Task: estimate the r²SCAN result for neutral nitrogen in an interstitial position in ordered Mg₀.₅Zn₀.₅Sc (space group P4mm, #99) (32-atom cell).
Answer: near-Fermi-level density of states (DOS, window half-width ≈ 0.4 eV) 0.830 states/eV per atom

Task: estimate the PBEsol result for InAg₂Au₃ (space group P2/m, #10).
Answer: near-Fermi-level density of states (DOS, window half-width ≈ 0.4 eV) 0.301 states/eV per atom

Task: estimate the rev-vdW-DF2 result for a silicon dopant on an arsenic site in Cu₄BaAs₂ (space group R3̄m, #166) (1 in 8) (remark: doubtful: it includes the strain energy of another functional's geometry).
Answer: ΔE_sub 0.42 eV

Task: estimate the DD-PBE0 result for a calcium dopant on a magnesium site (site 1 of 3) in Zn₂Mg₅O₇ (space group Immm, #71) (20% Ca).
Answer: theoretical widest DOS gap near the Fermi level EF 5.666 eV and theoretical E_LUMO − E_HOMO 5.666 eV

Task: estimate the OFR2 result for Sc2Ir5P2 (space group P4/mmm).
Answer: near-Fermi-level density of states (DOS, window half-width ≈ 0.4 eV) 0.366 states/eV per atom

Q: What does r2SCAN+D3(BJ)-ATM give for a neutral strontium vacancy (site 1 of 2) in InLaSr₂Te₄ (space group P2/m, #10) (32-atom cell, from the pure elements) (remark: doubtful: it includes the strain energy of another functional's geometry)?
A: The ΔEf is 4.39 eV.

Q: What does HSEsol give for Al₄Ga₂AuLa (space group P4/mmm, #123)?
A: The bulk elastic modulus is 94 GPa.

Q: What does EV93 give for a (0 0 1)-oriented surface of Ti₄HfN₄ (space group I4/m, #87) (6.3 Å film)?
A: The near-Fermi-level density of states (DOS, window half-width ≈ 0.2 eV) is 0.406 states/eV per atom.

Q: What does r2SCAN+rVV10 give for a (0 0 1)-oriented surface of Pb₂O₃ (dilead trioxide) (space group P2₁/c, #14) (10.8 Å film)?
A: The ionization energy is 5.83 eV.

Q: What does r²SCAN give for the (100) surface of ZrCoSi3 (space group Cmmm) (3.8 Å film)?
A: The surface energy σ is 1.82 J/m^2.

Task: estimate the PBEsol result for the (101) surface of RuCuAl4 (space group P4/mmm) (10.0 Å film).
Answer: mean nearest-neighbour (NN) spacing 2.468 Å, geometric slab thickness excluding atomic radii 7.991 Å and shortest interatomic distance 2.419 Å

Q: What does BEEF-vdW give for Nb substituting for Ti (next to 4 Al and 8 Ti) in Ti5Zn2Al (space group I4/mmm) (1 in 20)?
A: The near-Fermi-level density of states (DOS, window half-width ≈ 0.4 eV) is 1.060 states/eV per atom.

Task: estimate the r2SCAN+D3(BJ)+SOC result for an arsenic dopant on a silicon site (5-fold site) in IrYSi₃ (space group I4mm, #107) (1 in 15).
Answer: near-Fermi-level density of states (DOS, window half-width ≈ 0.4 eV) 0.273 states/eV per atom

Q: What does r²SCAN give for a (1 0 0)-oriented surface of MnKSb (space group P4/nmm, #129) (4.5 Å film) (remark: not the ground state)?
A: The near-Fermi-level density of states (DOS, window half-width ≈ 0.2 eV) is 0.583 states/eV per atom, the spin polarisation near the Fermi level is -14.03 % and the maximum local spin moment is 3.956 μB.

Task: estimate the HSE06 result for Ba2CaPbTi4O12 (space group Fmm2).
Answer: formation energy -3.01 eV atom⁻¹

Q: What does PBEsol give for Ag₈Au₃ (space group C2/m, #12)?
A: The mean atomic volume is 16.7 Å3/atom.

Q: What does r²SCAN give for Ti₆Ba₆PO₁₇ (space group P1, #1)?
A: The a-axis lattice constant is 5.708 Å, the b lattice parameter is 5.850 Å and the cell length c is 14.43 Å.

Task: estimate the PET-OMat-S (machine-learned potential) result for Zn₆Ir₂Mg (space group R3̄m, #166).
Answer: mean atomic volume 14.5 Å3/atom

Q: What does HSE06 give for a (0 0 1)-oriented surface of Ni₂Pt (space group I4₁/amd, #141) (5.5 Å film)?
A: The work function φ is 4.76 eV.

Q: What does PBEsol give for AlRuCrHf (space group F4̄3m, #216)?
A: The ν (Hill average) is 0.263, the aggregate compressional wave velocity VP is 5.609 km/s, the transverse acoustic velocity vT in polycrystalline form is 3.180 km/s and the Debye temperature from elastic constants is 426.1 K.

Q: What does PBEsol give for a (0 1 0)-oriented surface of ordered Zr₀.₅Ti₀.₅GeO₄ (space group Cmm2, #35) (9.8 Å film)?
A: The E_vac − E_CBM is 5.85 eV.

Task: estimate the HSE06 result for Ag₃LiSc₄Se₈ (space group I4̄, #82).
Answer: energy of mixing ΔE_mix (reference states: ScAgSe₂ and ScLiSe₂, both in space group P4̄21m) -0.208 meV atom⁻¹

Task: estimate the r2SCAN+SOC result for Si8C5Ge3 (space group Cm).
Answer: near-Fermi-level density of states (DOS, window half-width ≈ 0.4 eV) 0.111 states/eV per atom

Task: estimate the LDA+U result for a (111)-oriented film of MnCs₂Br₆ (about 12 Å thick (on the ordered crystal's own axes)).
Answer: maximum local spin moment 3.477 μB

Q: What does PET-OMAD-S+D3(BJ) (machine-learned potential) give for ordered LaPSe₀.₈₇₅S₀.₁₂₅ (space group Pm, #6)?
A: The mean atomic volume is 23.1 Å3/atom.

Task: estimate the HSEsol result for a (0 1 0)-oriented surface of ordered Mg₀.₅Zn₀.₅Se (space group Pmc2₁, #26) (21.3 Å film).
Answer: theoretical minimum direct band gap 2.879 eV

Task: estimate the HISS result for a (1 0 0)-oriented surface of IrTi₂Si₂ (space group P4/mbm, #127) (6.1 Å film).
Answer: work function φ 4.36 eV

Q: What does PET-OMAD-S (machine-learned potential) give for a (0 1 0)-oriented surface of Al₄GaIr (space group I4₁/amd, #141) (4.2 Å film)?
A: The surface energy σ is 1.31 J/m^2.

Q: What does r²SCAN give for Ga substituting for Zn in MgAgZn2 (space group I4/mmm) (1 in 16)?
A: The ΔE_sub is 0.11 eV.

Task: estimate the r2SCAN+D3(BJ)-ATM+SOC result for a (112̄0)-oriented surface of ZnIrLa (space group P6̄m2, #187) (4.3 Å film).
Answer: work function φ 2.96 eV

Q: What does RPA@r2SCAN give for Hg₂PdZr (space group P4/mmm, #123) (remark: doubtful: the cell and its end members may not have kept one structure)?
A: The energy of mixing ΔE_mix (reference states: ZrHg and PdHg, both in space group P4/mmm) is 61.40 meV atom⁻¹.

Task: estimate the PBEsol result for a (112̄0)-oriented surface of Cd₃S₂Te (space group P3m1, #156) (4.3 Å film).
Answer: ionization energy 5.75 eV